Calculated properties

At the DFT (PBEsol) level, Al$_2$MgGeN$_4$ [I$\bar{4}$, No. 82] shows a cell volume per atom of 11.1 Å³/atom. At the DFT (r2SCAN) level, Al$_2$CuNi [P4/mmm, No. 123] shows a D(E) averaged from about 0.2 eV below to about 0.2 eV above E$_F$ of 0.213 states/eV per atom and a Fermi velocity averaged over the Fermi surface of 9.642 10⁵ m/s.